First-principles data

(111) face of bare copper, ordered monolayer of the phosphonic acid C12H27O3P (R-PO(OH)2 → RPO3* + H2, R = dodecyl), grafting density 5.21 molecules/nm², 2 per simulation cell by r2SCAN+rVV10 on rev-vdW-DF2 geometries (remark: not checked against measurements) -> work function of the bare surface 4.95 eV
(110) face of bare tungsten, ordered monolayer of the sulfonic acid C4H10O3S (R-SO3H → RSO3* + ½ H2, R = butyl), grafting density 4.72 molecules/nm², 1 per simulation cell by optB88-vdW on rev-vdW-DF2 geometries (remark: not checked against measurements; noisy by about 0.05 eV) -> work function of the bare surface 5.07 eV
pristine TiN(100), ordered monolayer of the thiol C10H5F17S (R-SH → RS* + ½ H2, R = 1H,1H,2H,2H-perfluorodecyl), grafting density 2.8 molecules/nm², 1 per simulation cell by optB88-vdW on rev-vdW-DF2 geometries (remark: not checked against measurements; noisy by about 0.05 eV) -> work function of the bare surface 3.20 eV
bare Ag(111), ordered monolayer of the thiol C11H24S (R-SH → RS* + ½ H2, R = undecyl), 3.97 molecules per nm², 2 per cell by r2SCAN+rVV10 on rev-vdW-DF2 geometries (remark: not checked against measurements) -> work function of the bare surface 4.55 eV
(0001) face of bare cobalt, ordered monolayer of the thiol C12H23F3S (R-SH → RS* + ½ H2, R = 12,12,12-trifluorododecyl), grafting density 3.81 molecules/nm², 1 per simulation cell by optB88-vdW on rev-vdW-DF2 geometries (remark: not checked against measurements; noisy by about 0.05 eV) -> work function of the bare surface 5.23 eV
(110) face of bare molybdenum, ordered monolayer of the amine C4H11N (R-NH2 → RNH2*, R = butyl), grafting density 4.09 molecules/nm², 2 per simulation cell by optB88-vdW on rev-vdW-DF2 geometries (remark: not checked against measurements; noisy by about 0.05 eV) -> work function of the bare surface 4.85 eV
(111) face of bare gold, ordered monolayer of the thiol C12H26S (R-SH → RS* + ½ H2, R = dodecyl), grafting density 3.92 molecules/nm², 2 per simulation cell by rev-vdW-DF2 (remark: not checked against measurements; without the herringbone reconstruction) -> work function of the bare surface 5.49 eV
(0001) face of bare ruthenium, ordered monolayer of the carboxylic acid C3H6O2 (R-COOH → RCOO* + ½ H2, R = ethyl), grafting density 5.29 molecules/nm², 1 per simulation cell by optB88-vdW on rev-vdW-DF2 geometries (remark: not checked against measurements; noisy by about 0.05 eV) -> work function of the bare surface 5.32 eV